Simulation summary

InI (Cmcm), -0.8% uniaxial strain along [010]; PBEsol; electron effective mass: 0.18 m_e
cuprite (Cu2O), uniaxial [110] strain of +2%; PBE; electron effective mass: 0.95 m_e [experiment: unstrained Cu2O (cuprite, Pn-3m): electron mass = 0.99 m_e (polaron mass, before polaron correction)]